The (100) surface of AcBr2I (Cmcm) (9.6 Å film) was studied in DFT (r2SCAN), where its computed lowest direct band-gap energy E$_{dir}$ equals 3.441 eV. Te substituting for I (TeI) (5-fold site) in CsCaI$_3$ (Cmcm) (1 of 18 replaced) was studied in DFT-PBEsol, where its energy of substitution equals 2.43 eV. Within hybrid DFT (HSE06), Mg2STe (I-42d) is found to have a computed energy band gap of 3.35 eV. A neutral Fr self-interstitial (Fr$_\text{i}$) in Fr$_2$NaInBr$_6$ (Fm$\bar{3}$m) (30-atom supercell, referenced to the pure elements) was studied in DFT (r2SCAN), where its E$_f$ equals 1.23 eV. As substituting for Te (AsTe) (9-fold site) in WSnS$_2$Te$_2$ (Cm) (1 of 12 replaced) was studied in r²SCAN+rVV10 (remark: doubtful: the cells may differ in a second way, such as a distortion that only some of them made, so their differences needn't come from the stated change), where its energy of substitution equals 0.09 eV. a (11$\bar{2}$0)-oriented SrPtZn surface (P$\bar{6}$m2) (6.5 Å thick film) was studied in optB88-vdW (remark: doubtful: it includes the strain energy of another functional's geometry), where its surface energy γ equals 1.00 J m-2. Within DFT (r2SCAN), a (110) surface slab of Sr$_4$Mg$_3$ (with a thickness of about 9 Å) is found to have a workfunction of 2.71 eV. Neutral antisite P on the Ga sublattice (PGa) in ordered Ga$_{0.5}$Al$_{0.5}$P (P2$_1$/m) (32-atom supercell) was studied in r²SCAN50, where its computed highest occupied to lowest unoccupied eigenvalue gap equals 1.877 eV. In$_3$GaP$_3$Sb (Amm2) was studied in hybrid DFT (HSE06), where its mean atomic volume equals 26.4 Å^3/atom. Within HSE06+D3(BJ), Pb substituting for Ta (PbTa) in 2H-TaSe$_2$ (25% Pb-doped) is found to have a near-Fermi-level density of states (DOS, window half-width ≈ 0.4 eV) of 0.568 states/eV per atom. Within r²SCAN+D3(BJ)-ATM, a (100)-oriented Cs$_2$IrClBr$_5$ surface (I4mm) (7.4 Å thick film) (remark: doubtful: it includes the strain energy of another functional's geometry) is found to have a surface energy γ of 0.17 J m-2. Bi substituting for Nb (BiNb) in Ti$_3$NbN$_4$ (Pm$\bar{3}$m) (1 of 4 replaced) was studied in DFT (r2SCAN), where its lattice constant a equals 4.341 Å, its avg. dopant–NN distance (6 neighbors) equals 2.255 Å and its volume change per atom equals 3.925 %.